metal–ferroelectric–metal stack (P4mm BaTiO3 (001) film, RuO2 (110) electrodes with O termination, short-circuited), 11 cation planes thick, ending in BaO, rutile RuO2 strained to fit the film, single domain; r²SCAN+rVV10 (remark: not checked against measurements); mean out-of-plane polar cation-anion offset in the bulk 0.14 Å
a shorted capacitor of polar (Pca21) HfO2 (111) between Mo-ended MoN(0001) electrodes, 6 cation planes thick, NiAs-type MoN strained to fit the film, abrupt single-domain model, polarization counted from cubic fluorite; r²SCAN+rVV10 (remark: not checked against measurements); mean out-of-plane polar cation-anion offset in the bulk 0.17 Å
tetragonal P4mm BaTiO3(001) slab between two TiN(001) contacts held at the same potential, 17 cation planes thick, ending in BaO, rock-salt TiN strained to fit the film, abrupt single-domain model; r²SCAN+rVV10 (remark: not checked against measurements); mean out-of-plane polar cation-anion offset in the bulk 0.14 Å
parallel-plate capacitor of wurtzite-type Al0.67Sc0.33N(0001) with both V(001) plates grounded, 8 cation planes thick, ordered alloy with zigzag chains of the rarer cation, bcc V strained to fit the film, single domain; r²SCAN+rVV10 (remark: not checked against measurements); mean out-of-plane polar cation-anion offset in the bulk 0.50 Å
a shorted capacitor of tetragonal (P4mm) BaTiO3 (001) between Ir-ended IrAl(001) electrodes, 17 cation planes thick, ending in BaO, CsCl-type IrAl strained to fit the film, abrupt single-domain model; r²SCAN+rVV10 (remark: not checked against measurements); mean out-of-plane polar cation-anion offset in the bulk 0.14 Å
capacitor stack at 0 V (film: wurtzite GaN (0001), both electrodes: Mo-terminated MoN (0001)), 8 cation planes thick, NiAs-type MoN strained to fit the film, single domain; r²SCAN+rVV10 (remark: not checked against measurements); mean out-of-plane polar cation-anion offset in the bulk 0.64 Å
tetragonal P4mm BaTiO3(001) slab between two TiC(001) contacts held at the same potential, 17 cation planes thick, ending in TiO2, rock-salt TiC strained to fit the film, abrupt single-domain model; r²SCAN+rVV10 (remark: not checked against measurements); mean out-of-plane polar cation-anion offset in the bulk 0.14 Å
a shorted capacitor of tetragonal (P4mm) BaTiO3 (001) between V(001) electrodes, 17 cation planes thick, ending in BaO, bcc V strained to fit the film, abrupt single-domain model, polarity named as it started; r²SCAN+rVV10 (remark: not checked against measurements); mean out-of-plane polar cation-anion offset in the bulk 0.14 Å
short-circuited V(001)/KNbO3(001)/V(001) capacitor with a tetragonal P4mm film, 17 cation planes thick, ending in NbO2, bcc V strained to fit the film, abrupt single-domain model; r²SCAN+rVV10 (remark: not checked against measurements); mean out-of-plane polar cation-anion offset in the bulk 0.14 Å
a shorted capacitor of wurtzite GaN (0001) between Ta-ended TaN(111) electrodes, 8 cation planes thick, rock-salt TaN strained to fit the film, single domain; r²SCAN+rVV10 (remark: not checked against measurements); mean out-of-plane polar cation-anion offset in the bulk 0.64 Å
a shorted capacitor of polar (Pca21) ZrO2 (001) between Zr(0001) electrodes, 8 cation planes thick, hcp Zr strained to fit the film, abrupt single-domain model, polarization counted from cubic fluorite; r²SCAN+rVV10 (remark: not checked against measurements); mean out-of-plane polar cation-anion offset in the bulk 0.29 Å
short-circuited VN(111)/AlN(0001)/VN(111) capacitor with a wurtzite film and N-terminated electrodes, 8 cation planes thick, rock-salt VN strained to fit the film, abrupt single-domain model; r²SCAN+rVV10 (remark: not checked against measurements); mean out-of-plane polar cation-anion offset in the bulk 0.59 Å
short-circuited IrO2(100)/ZrO2(001)/IrO2(100) capacitor with a polar Pca2_1 film and O-terminated electrodes, 8 cation planes thick, rutile IrO2 strained to fit the film, single domain, polarization counted from cubic fluorite, polarity named as it started; r²SCAN+rVV10 (remark: not checked against measurements); mean out-of-plane polar cation-anion offset in the bulk 0.29 Å
MFM capacitor at 0 V (ferroelectric: Pca21 Hf0.5Zr0.5O2 (001), both electrodes: W (001)), 8 cation planes thick, ordered alloy, bcc W strained to fit the film, abrupt single-domain model, polarization counted from cubic fluorite; r²SCAN+rVV10 (remark: not checked against measurements); mean out-of-plane polar cation-anion offset in the bulk 0.29 Å